DFT results

Crystal, Space group, Method, Remark, Result
MnRuPdSn, I-4m2, DFT (r2SCAN), -, magnitude of m_s(Mn) with SOC 3.98 μ_B
Li2PbHfF8, I-4, hybrid DFT (HSE06), -, calculated bandgap 7.31 eV
BaCeInBr6, P-31c, r2SCAN+U, -, V/N 41.5 Å³ per atom
zinc cyanamide, I-42d, DFT (r2SCAN), -, "effective hole mass parallel to the ab plane 4.8 m0; c-axis hole mass m_h,c 1.1 m0"
CaCo4Sn6, I-42m, DFT (r2SCAN), -, shear modulus 61.0 GPa; Young's modulus E 154 GPa; Poisson ratio (ν) 0.26; ρ 7.92 g/cc; inverse volume compressibility 107 GPa; universal anisotropy index A^U 0.48
FeIn2TeSe3, P1, r2SCAN+rVV10, -, avg. spin mag. moment per Fe (own + induced) 4 μ_B
Sr2GaSbP, P2_1/m, r2SCAN+rVV10, -, λ_dip (reflectance) 580 nm; reflectance at the local minimum of the reflection spectrum 28 %
Ba6Pd2As, C2/m, r2SCAN+rVV10, "metallic, and in good metals electrons carry most of the heat", ratio of bulk modulus to shear modulus 2.83; longitudinal sound velocity 2.09 km s⁻¹; shear sound velocity 1.03 km s⁻¹; average elastic wave velocity v_m 1.15 km s⁻¹; Debye temperature 94 K; κ_min 0.17 W m-1 K-1